DFT results

compound; space group; system; method; remark; result
Hf2ZrNi; P4/mmm; (110) surface, 4.5 Å film; HSE06 hybrid DFT; -; density of states within about 0.2 eV of the Fermi level 0.754 states/eV per atom
intermetallic VMoFe₂; #123; -; SCAN+rVV10; -; "density of states within about 0.2 eV of the Fermi level 0.464 states/eV per atom; mean Fermi velocity 4.054 10⁵ m/s"
intermetallic Nb₄VIr₅; #123; (110) slab, 8.0 Å slab; r²SCAN+SOC; -; density of states within about 0.2 eV of the Fermi level 1.030 states/eV per atom
intermetallic Fe₆Ga; #166; (0001) slab, 5.7 Å slab; HSE06 hybrid DFT; doubtful: the cells may be in different spin or electronic states, so their differences needn't come from the stated change; "density of states within about 0.2 eV of the Fermi level 0.338 states/eV per atom; spin polarisation near the Fermi level -24.81 %; largest spin moment on one atom 3.276 μB"
intermetallic Co₂Pd₆Ni; #69; -; r2SCAN meta-GGA; -; "density of states within about 0.2 eV of the Fermi level 0.775 states/eV per atom; spin polarisation near the Fermi level -62.25 %; largest spin moment on one atom 2.266 μB"
PtFeO₂ (platinum iron oxide); -; slab cut parallel to the (11-20) plane, ≈8-Å-thick layer with the outermost Fe substituted by Co, indices in the ordered crystal's lattice basis; HSE06 hybrid DFT; doubtful: the cells may be in different spin or electronic states, so their differences needn't come from the stated change; "density of states within about 0.2 eV of the Fermi level 0.116 states/eV per atom; spin polarisation near the Fermi level 53.65 %"
InAu₂Sb (indium gold antimonide); #187; (11-20) slab, 8.6 Å slab; MS-B86bl; doubtful; density of states within about 0.2 eV of the Fermi level 0.496 states/eV per atom
Sc₄TiSb₅ (scandium titanium antimonide); #139; -; WC; -; density of states within about 0.2 eV of the Fermi level 0.413 states/eV per atom
intermetallic Au₂Zn₂In; #139; -; HSE06 hybrid DFT; -; density of states within about 0.2 eV of the Fermi level 0.286 states/eV per atom
Ti₂ZnGe₃ (titanium zinc germanide); #38; (010) slab, 9.1 Å slab; HSE06 hybrid DFT; -; density of states within about 0.2 eV of the Fermi level 0.556 states/eV per atom
MgLaSn; P4/nmm; -; GGA-PBEsol; -; "density of states within about 0.2 eV of the Fermi level 0.875 states/eV per atom; shear modulus (Hill average) 29.30 GPa; Young's modulus (Hill average) 74.78 GPa; elastic constant C11 99.08 GPa; elastic constant C12 33.73 GPa; elastic constant C13 39.58 GPa"
intermetallic AgCuAl₄; #156; (11-20) slab, 8.5 Å slab; MVS; doubtful; density of states within about 0.2 eV of the Fermi level 0.272 states/eV per atom
intermetallic CaZnSn; #216; (110) slab, 4.7 Å slab; GGA-PBEsol; doubtful; density of states within about 0.2 eV of the Fermi level 0.422 states/eV per atom
Pd4CuIn; C2/m; (100) surface, 12.5 Å film; GGA-PBEsol; -; density of states within about 0.2 eV of the Fermi level 0.577 states/eV per atom
Mn; #194; (0001) slab, 15.9 Å slab; r2SCAN meta-GGA; -; density of states within about 0.2 eV of the Fermi level 1.116 states/eV per atom
Ti₄AlC₂S; #187; -; HISS; -; density of states within about 0.2 eV of the Fermi level 0.188 states/eV per atom